Calculated properties

* atomic Cl on the Sc-terminated ScSi(010) surface, axes c < a < b, 1.7 Cl atoms/nm², most stable site: rev-vdW-DF2 vertical position of Cl above the clean surface's outermost atoms 2.17 Å, distance from the chlorine atom to its nearest scandium neighbor 2.63 Å, atoms-in-molecules (AIM) charge of chlorine -0.76 e